DFT results

LiCd₂InSe₄ [Cm] by r2SCAN+rVV10 → minimum lithium–selenium bond distance d_min 2.50 angstrom, minimum indium–selenium bond distance d_min 2.54 angstrom, minimum cadmium–selenium bond distance d_min 2.58 angstrom
AgInGa₅ [P4/mmm] by r2SCAN → minimum silver–gallium bond distance d_min 2.88 angstrom, dNN(Ga–Ga) 2.88 angstrom, minimum indium–gallium bond distance d_min 2.94 angstrom
Rb3Ca2UTe6 [C2/m] by r2SCAN+rVV10 → minimum uranium–tellurium bond distance d_min 3.02 angstrom, minimum calcium–tellurium bond distance d_min 3.18 angstrom, minimum rubidium–tellurium bond distance d_min 3.59 angstrom
ZrGa₂ [I4₁/amd] by r2SCAN → dNN(Ga–Ga) 2.76 angstrom, minimum zirconium–gallium bond distance d_min 2.79 angstrom